First-principles data

Within r²SCAN, oxygen interstitial defect in a-In-Ga-O, In/Ga = 1/5 (at a site where it rests at charge 0 as a peroxide ion, with O bonded to Ga at 1.85 Å, Ga at 2.34 Å, and O bonded to Ga at 1.96 Å, In at 2.18 Å, Fermi level at the conduction band minimum, against ½O2) (remark: a learned potential made the glass; not checked against measurements, and a related check on crystals missed; one site in one model; includes a lasting rearrangement of the glass) is found to have a formation energy at charge -2 of -1.71 eV.

Within RPBE//rev-vdW-DF2, the reaction Rh(CH2CHCCH2)(Cp)* → Rh(Cp)* + CH2CHCCH2* on Rh(111) is found to have an energy barrier for the surface reaction from the adsorbed initial state of 0.08 eV.

Within ωB97M-V//ωB97X-D3(BJ), gaseous ZrCl(OH) (name: chloro(hydroxo)zirconium) (remark: the singlet is spin-contaminated, so the true gap may differ much; a ground state's spin is unsure) is found to have an E_el(S = 0) − E_el(S = 1) of 0.04 eV.

gaseous Ga(acac)3⁺ (doublet, cation of: tris(acetylacetonato)gallium) was studied in ωB97X-D3(BJ), where its energy of zero-point vibrations equals 9.264 eV.

Within rev-vdW-DF2, CH3CHO* + O* -> CH3CO* + OH* on Mo (110) (remark: a lower path, on which other bonds change too, may exist) is found to have a length of the breaking C-H bond in the transition state of 1.54 Å, a length of the forming H-O bond in the transition state of 1.22 Å, an absolute value of the transition-state imaginary frequency, frozen slab of 1389 cm⁻¹, a Bader charge on the adsorbate in the transition state (net) of -1.85 e and a ΔE_ZPE‡ for the forward reaction of -0.11 eV.

EtI adsorbed on hydroxylated anatase TiO2(001), with 4.7 terminal OH per nm² (coverage 0.78 per nm², intact) was studied in r2SCAN+rVV10 (remark: the real surface's reconstruction is left out), where its q_ads (Bader, net) equals 0.07 e and its adsorption-induced vacuum level shift equals -0.30 eV.

cubic Laves phase TaCr2 (DFT-r2SCAN optimised crystal structure) was studied in LAK + Boltzmann transport with a constant relaxation time (remark: the same calculation in r2SCAN missed its lab check on Hall coefficients for a constant mean free path), where its ordinary Hall effect (OHE) coefficient at 295 K (weak field, negative for electrons) equals 2.43 ×10⁻¹⁰ m³/C.

An O atom (bonded to 4 Zn; 2.95 Å from the defect) at interstitial H (charge -1; as H on metal; nearest metals Zn at 1.7 Å, In at 1.8 Å, In at 3.1 Å, Zn at 3.1 Å and In at 3.3 Å) in amorphous In-Zn-O with In:Zn = 1:1 was studied in r²SCAN (remark: such values missed their lab check; a learned potential made the glass; usually not the lowest form at this charge; includes a lasting rearrangement of the glass), where its ¹⁷O C_Q equals 1.86 MHz and its asymmetry parameter η of the electric field gradient tensor equals 0.15.

hexagonal CaIn2 (P63/mmc, #194) was studied in r²SCAN, where its a equals 4.901 Å and its unit cell dimension c equals 7.801 Å. When CaIn2 (P63/mmc) is measured, a = 4.9, c = 7.75 Å (CaIn2 type).

Niobium replacing gallium in gallium(III) nitride (net magnetization 1 μB (q = +1), 2 μB (q = 0)) was studied in HISS + one-dimensional multiphonon theory with HSE06 coupling (remark: other routes probably dominate; such values missed their lab check badly, and real capture can be far faster), where its direct non-radiative multiphonon capture cross-section for electrons at 300 K, defect initially in charge state +1 equals 4.5e-16 cm².

Within HSE06 on r2SCAN geometries, a Zn atom (neighbours O at 1.91, 1.97, 1.99 and 2.04 Å; nearest metal Zn at 3.06 Å; 2.42 Å from the defect) at interstitial H (charge +1; as a hydroxyl; nearest metals Ga at 2.3 Å, Zn at 2.4 Å, Ga at 2.7 Å, Zn at 2.9 Å and Ga at 3.6 Å) in amorphous multicomponent oxide with In, Ga and Zn cations in a mole ratio of 1:1:2 (remark: such values missed their lab check; a learned potential made the glass) is found to have a ⁶⁷Zn NQCC (C_Q) of -15.4 MHz and an asymmetry parameter η of the electric field gradient tensor of 0.74.

gaseous SbCl2(SH) (name: dichloro(sulfanyl)antimony) was studied in ωB97M-V without VV10//ωB97X-D3(BJ), where its dipole moment μ equals 1.80 D.

Within B2GP-PLYP-D3(BJ)//ωB97X-D3(BJ), the gas-phase dissociative ionization e⁻ + InEtCl → InCl + C2H5⁺ + 2 e⁻ (remark: not checked against measurements) is found to have a reaction threshold energy from thermochemistry at 0 K of 8.47 eV.

Within HSE06 + Boltzmann transport with a constant mean free path, hexagonal Zr5Sn3P (P63/mcm, #193) (DFT-r2SCAN optimised crystal structure) (remark: the same calculation in r2SCAN missed its lab check) is found to have a Hall carrier density at 295 K from the absolute value of the average Hall coefficient of 1.06 ×10²² cm⁻³ and a Hall mobility per nm of mean free path at 295 K of 2.38 cm²/Vs.

the gas-phase ion-pair formation e⁻ + Hmmp → (CH3)2COH⁺ + CH2OMe⁻ (rearranged) + e⁻ (parent molecule: 1-methoxy-2-methyl-2-propanol) was studied in r2SCAN-D4//ωB97X-D3(BJ) (remark: not checked against measurements), where its reaction threshold energy from thermochemistry at 0 K equals 7.63 eV.

The initial uptake of MoO2Cl2 after the inhibitor acetylacetone (enol) (100 Pa; a full layer wherever it stays) on bare Cu(111) surface relative to amorphous HfO2 with 6.7 OH nm⁻² (precursor partial pressure 10 Pa) was studied in transition-state theory on r2SCAN+rVV10 (no better than guessing on published processes) (remark: this method missed its lab check on sticking probabilities; first steps on ideal surfaces, not a film's selectivity; one patch of a glass that a learned potential made; the limits are for a further step that takes 1 s or no time; this approach missed its lab check on selectivity; uptake on Cu(111) is rough; uptake on HfO2 is rough), where its lower limit of log10 r_uptake(Cu(111)) − log10 r_uptake(HfO2) at 400 °C equals 4.2 and its upper bound for the uptake rate on Cu(111) relative to that on HfO2, as log10, at 400 °C equals 6.5.

Within r2SCAN molecular dynamics, one impact of a neutral 5 eV H atom on fluorinated monoclinic HfO2(-111) at a coverage of 18.3 F nm⁻² (incident along the normal, aimed at a point 0.1 Å from the highest Hf atom, on a line that passes 0.54 Å from F 1.8 Å above the top and 0.10 Å from Hf at the top, slab at 0 K, depths below the host's highest atom, negative above it) (remark: one trajectory, not a mean) is found to have a projectile depth after 11.8 fs of -1.84 Å, a projectile depth after 14 fs of -1.63 Å, a projectile depth after 21 fs of -1.38 Å, a projectile depth after 27.9 fs of -1.65 Å, a projectile depth after 34.8 fs of -2.69 Å and a projectile depth after 41.4 fs of -3.89 Å.

a neutral Sn atom interacting with a neutral Ir atom in vacuum (lowest-energy spin-unrestricted solution found) was studied in scalar-relativistic Hartree-Fock (remark: unlike r2SCAN's), where its net number of unpaired electrons at 1 Å equals 3, its net number of unpaired electrons at 1.1 Å equals 3 and its net number of unpaired electrons at 1.2 Å equals 3.

Within r2SCAN+rVV10, the band of the wag of NH2 bonded to Hf and Si (one mode per cell) at the reacting site after the step N-H* + Hf(NEtMe)4 → N-Hf(NEtMe)3* + HNEtMe on β-Si3N4(0001) surface terminated with 6.0 NH2 and 6.0 NH per nm² (in-plane cell area of 1.5 nm²) (remark: not checked against measurements; the product may have lower forms) is found to have an IR intensity per cell with the field normal to the surface of 30 km/mol.

An In atom (with a share of the trapped electrons; neighbours O at 2.16, 2.18, 2.24 and 2.43 Å; nearest metal Zn at 2.60 Å; 5.08 Å from the defect) at interstitial H (charge -1; as a hydroxyl; nearest metals Zn at 2.4 Å, Ga at 2.4 Å, Zn at 2.6 Å, Ga at 2.9 Å and Zn at 3.2 Å) in amorphous multicomponent oxide with In, Ga and Zn cations in a mole ratio of 1:3:6 was studied in r²SCAN (remark: not checked against measurements; a learned potential made the glass; it may ionize in a larger cell; metals trap two of the electrons, and in HSE06 such forms are almost never as stable as charge +1; without the cell's charged background, about 0.2 eV higher per unit of positive charge; with the core hole its sign may differ), where its In 1s BE shift (initial state only) vs. mean In BE of the defect-free film equals -0.08 eV and its ΔE_B(In 1s, initial state) with respect to the same site in the defect-free cell equals 0.10 eV.

An indium-site vacancy in monoclinic IGZO (P2/m, #10) (ordered-cation cell, In site, coordination number 6 (O), d_avg = 2.19 Å, M = 1 μB (q = -2), M = 0 μB (q = -3)) was studied in HISS (remark: this method missed its lab check), where its (3−/2−) triple acceptor level above the valence band equals 2.06 eV and its (3−/2−) triple acceptor level below the conduction band equals 1.99 eV.

An O atom (bonded to 3 In and 1 Zn; 3.09 Å from the defect) at interstitial H (charge -1; as H on metal; nearest metals Zn at 1.6 Å, Zn at 1.7 Å, Ga at 3.1 Å, In at 3.3 Å and In at 3.3 Å) in amorphous multicomponent oxide with In, Ga and Zn cations in a mole ratio of 3:1:2 was studied in LAK on r2SCAN geometries (remark: such values missed their lab check; a learned potential made the glass; usually not the lowest form at this charge), where its ¹⁷O C_Q equals -1.28 MHz.

the reaction NH3* + Br* → NH2* + HBr* on Si-terminated NbSi2(10-12) was studied in optB88-vdW//rev-vdW-DF2 (remark: not checked against measurements), where its Δ_rE for separately adsorbed species equals 0.90 eV.

Within PBEsol, Cu3Au-type Mg3In is found to have an a of 4.453 Å.

Within ωB97X-D3(BJ), the reactant complex of the gas-phase abstraction Rh(C2H4)2(acac) + OH → Rh(CH3C(O)CHC(CH2)O)(C2H4)2 + H2O (doublet; acac: acetylacetonate) is found to have a C–H separation for the bond that undergoes scission in the reaction of 1.10 Å, a Mayer bond order of the C–H bond broken in the reaction of 0.95, a r_O–H (bond formed during the reaction) of 4.27 Å and an O–H Mayer BO (bond made in the reaction) of 0.00.

Within r2SCAN ΔSCF on r2SCAN+rVV10 geometries, an N atom (bonded to 2 H and N, and to Ti of the surface) of intact adsorbed N2H4 on clean C54-TiSi2(001) (θ = 0.64 nm⁻²) (remark: its lab check passed, but had no case like this; the thin slab distorts; the surface is metastable, as it has a lower form) is found to have a N 1s binding energy (referenced to the Fermi level, calibrated to one measured line) of 401.17 eV.

oxygen vacancy with incorporated fluorine near the interface between amorphous HfO2 and the amorphous InGa3Zn2O8 beneath it (1.0 Å into the a-HfO2 from interface 1) was studied in r²SCAN (remark: one site in one model; includes a wider rearrangement of the stack; not checked against measurements), where its energy required to remove the F atom to a free neutral atom at fixed defect charge +1 equals 7.25 eV.

3C-SiC (F-43m) with Sb on 6.25% of the Si sites (3.0×10²¹ cm⁻³) (periodic array of neutral dopants, at the undoped r2SCAN lattice, no spin-orbit coupling) was studied in LAK on r2SCAN geometries (remark: the same calculation in HSE06 missed its lab check), where its calculated bandgap shift of the undoped host with the same number of added electrons and a uniform compensating background equals -0.103 eV, its optical effective mass m*_opt of the dopant-free host with as many extra electrons and a uniform neutralizing background equals 0.414 m_0 and its unscreened plasma frequency of the undoped host with the same number of electrons in a jellium background equals 3.17 eV.

Within scalar-relativistic CCSD(T), a neutral Cu atom interacting with a neutral Bi atom in vacuum (lowest electronic state found, relative to the separated-atom limit) (remark: not checked against measurements) is found to have an interatomic potential at 0.8 Å of 520.6 eV, an interatomic potential at 0.9 Å of 323.0 eV and an interatomic potential at 1 Å of 202.5 eV.

Within LAK + Boltzmann transport with a constant mean free path, orthorhombic Re3B (Cmcm, #63) (after r2SCAN structural relaxation, unit cell with a < c < b) (remark: not checked against measurements) is found to have a transverse ordinary magnetoresistance Δρ/ρ_0 (three-axis mean, B × mean free path = 100 T·nm) of 2.2 %, a transverse ordinary magnetoresistance Δρ/ρ_0 (three-axis mean, B × mean free path = 1000 T·nm) of 39 %, an ordinary (orbital) longitudinal magnetoresistance averaged over three axes at a field–mean-free-path product of 100 T nm of 1.2 % and an ordinary (orbital) longitudinal magnetoresistance averaged over three axes at a field–mean-free-path product of 1000 T nm of 18 %.

Within ωB97X-D3(BJ), gaseous N(OH)⁺ (doublet, cation of: hydroxonitrogen) is found to have a nitrogen–oxygen distance of 1.169 Å.

Carbon replacing aluminum next to a hydrogen interstitial in α-aluminium oxide (R-3c, #167) (charge +1, spin 1/2, about C1 symmetry, nucleus: Al with 6 O at 1.76 to 2.17 Å, 3.14 Å from the atom with the most spin) was studied in r2SCAN on HSE06 geometries (remark: this charge is never the stable one), where its ²⁷Al quadrupolar coupling constant equals 7.69 MHz and its N↑ − N↓ in the atom's Voronoi cell equals 0.007 electrons.